HSE06 predicts that ordered Cd$_{0.875}$Mg$_{0.125}$S$_{0.75}$Se$_{0.25}$ (#156) has a calculated VBM–CBM gap of 1.88 eV.